When BSe (Fmm2) is calculated with LDA, the energy per atom referenced to the R3m structure is 1.95 meV/atom.
We ran LDA on HgSbAs (P3m1) (remark: doubtful: it includes the strain energy of another functional's geometry) and found that its energy per atom referenced to the R3m structure is -60.84 meV/atom.
When 4H-silicon carbide (initial symmetry P63mc, configuration 2) is calculated with PET-OMAD-S (machine-learned potential), the energy per atom referenced to the R3m structure is -0.38 meV/atom.
We ran RPA@r2SCAN on NiPdSiSr (P-6m2) and found that its energy per atom referenced to the R3m structure is -16.15 meV/atom.
We ran PET-OMAD-S (machine-learned potential) on 1T-NbS2 (P-3m1) (remark: doubtful: it includes the strain energy of another functional's geometry) and found that its energy per atom referenced to the R3m structure is 32.62 meV/atom.
We ran SCAN on Au4PdY (F-43m) (remark: doubtful: it includes the strain energy of another functional's geometry) and found that its energy per atom referenced to the R3m structure is 62.50 meV/atom.
We ran vdW-DF3-opt2 on wurtzite mercury sulfide (remark: doubtful: it includes the strain energy of another functional's geometry) and found that its energy per atom referenced to the R3m structure is 0.23 meV/atom.
When silver bismuth telluride (AgBiTe2) (R-3m) (R-3m before relaxation) is calculated with LDA (remark: doubtful: it includes the strain energy of another functional's geometry), the energy per atom referenced to the R3m structure is -202.1 meV/atom.
We ran TM on tungsten dioxide (WO2) (I4_1/amd) (remark: doubtful: it includes the strain energy of another functional's geometry) and found that its energy per atom referenced to the R3m structure is 188.3 meV/atom.
When rock-salt GeC (Fm-3m) is calculated with optB88-vdW (remark: doubtful: it includes the strain energy of another functional's geometry), the energy per atom referenced to the R3m structure is 856.8 meV/atom.
When zirconium diiodide (ZrI2) (P-3m1) is calculated with LDA (remark: doubtful: it includes the strain energy of another functional's geometry), the energy per atom referenced to the R3m structure is 105.7 meV/atom.
When indium nitride (InN) is calculated with MACE-MPA-0 (machine-learned potential), the energy per atom referenced to the R3m structure is -15.19 meV/atom.